When VCrMgO₄ (P4₁22) (element: Li) is calculated with r²SCAN+U, the mean binding energy of Li in the voids is 1.33 eV per atom, the mean voltage on filling with Li is 1.33 V, the swelling on filling with Li is -0.4 %, the Li atoms taken up per formula unit is 1 and the energy above rivals once filled with Li is 20 meV per atom.
When CdRh₂La₂ (P4/mbm) is calculated with r²SCAN, the ratio of the density of states at the Fermi level to its mean on the emptier side is 0.95 and the mean density of states on the emptier side is 0.69 per eV per atom.